The reaction O-GaEt2* + NH3 → O-GaEt(NH2)* + C2H6 (co-reactant's ligand exchange; following O-H* + GaEt3 → O-GaEt2* + C2H6; the grafted Ga is bonded to one O and one OH of the surface) on low-cristobalite SiO2(101) with 4.9 single silanol groups per square nanometre (surface cell area 1.63 nm²) was studied in transition-state theory on HSE06-D3(BJ)//r2SCAN+rVV10 (remark: r2SCAN+rVV10 missed its lab check on barriers), where its log10 of the rate of crossing the barrier in s⁻¹ (from the gas at 1 Torr, per free site, 200 °C) equals -0.7, its log10 of the rate of crossing the barrier in s⁻¹ (from the gas at 1 Torr, per free site, 300 °C) equals -0.3, its log10 of the rate of crossing the barrier in s⁻¹ (from the gas at 1 Torr, per free site, 400 °C) equals 0.1, its log10 of the rate constant of crossing the barrier in s⁻¹ (from the adsorbed state, 100 °C) equals -3.7, its log10 of the rate constant of crossing the barrier in s⁻¹ (from the adsorbed state, 200 °C) equals -0.4 and its log10 of the rate constant of crossing the barrier in s⁻¹ (from the adsorbed state, 300 °C) equals 1.7.
Within transition-state theory on r2SCAN+rVV10, the etch step (*Si)3Si(OH) + HBr(g) → (*Si)3SiBr + H2O(g) (HBr replacing OH) on Si(111), with one OH on each top Si atom (1.15 nm² cell) (remark: this method missed its lab check on barriers; a higher saddle may lie on the way; the saddle covers only a later part of the step) is found to have a log10 of the rate of crossing the barrier in s⁻¹ (from the gas at 1 Torr, per free site, 25 °C) of 0.4, a log10 of the rate of crossing the barrier in s⁻¹ (from the gas at 1 Torr, per free site, 250 °C) of 0.8, a log10 of the rate of crossing the barrier in s⁻¹ (from the gas at 1 Torr, per free site, 600 °C) of 1.0, a log10 of the rate constant of crossing the barrier in s⁻¹ (from the start of the path, 25 °C) of 1.6, a log10 of the rate constant of crossing the barrier in s⁻¹ (from the start of the path, 250 °C) of 6.2 and a log10 of the rate constant of crossing the barrier in s⁻¹ (from the start of the path, 600 °C) of 8.7.